Simulation summary

Calculations on interstitial H near the interface of amorphous SiO2 on β-Ga2O3(-201) (5.9 Å into the amorphous SiO2 from interface 2, bonded to 1 O at charge +1, bonded to 1 Si at charge -1) with r2SCAN meta-GGA (remark: one site in one model; one charge is only metastable; its depth differs with its charge; the same calculation in HSE06 missed its lab check) yield a transition level above valence band of β-Ga2O3 (+1/0) of 4.13 eV.